Calculations on an O atom (neighbours Zn at 1.85 Å (which has 4 O), In at 2.01 Å (5 O), In at 2.08 Å (5 O)) in amorphous InGaZnO4 (defect-free, quenched sample 4, 1 eV broadening, energy scale calibrated to ZnO's measured peak) with r2SCAN with half a core hole (remark: not checked against measurements; a learned potential made the glass) yield an O K-edge absorption cross section at the 1st of 4 peaks of 0.97 Mb, an O K-edge XAS peak cross-section (peak 2 of 4) of 0.86 Mb, a photoabsorption cross-section σ at the 3rd of 4 O K-edge peaks of 0.58 Mb and a maximum cross-section of the 4th of 4 peaks in the O K-edge absorption spectrum of 0.57 Mb.